crystal	symmetry	system	method	remark	result
Cd₄STe₄Zn	Imm2	(100) surface plane, 6.7 Å thick layer	hybrid DFT (HSE06)	doubtful: it includes the strain energy of another functional's geometry	E_surf 0.3 J m⁻²
In2AlBP4	Amm2	Pb substituting for Al, 1 in 4	DFT-LDA	doubtful: it includes the strain energy of another functional's geometry	substitution energy E_sub 2.4 eV